According to r2SCAN+rVV10, a C atom (in C5H5Mg; bonded to H, 2 C and Mg; one of 5 alike) of the adsorbed product of the step Si-H* + MgCp2 → Si-Mg(C5H5)* + CpH on Si(100)-(2×1), with one H on each dimer atom (coverage 0.85 per nm²) (remark: the product may have lower forms) has a carbon–hydrogen bond length of 1.08 angstrom, a C–C bond length of 1.42 angstrom, a carbon–magnesium bond length of 2.30 angstrom and a perpendicular height above the outermost heavy atom of the adsorbate-free substrate of 4.0 angstrom.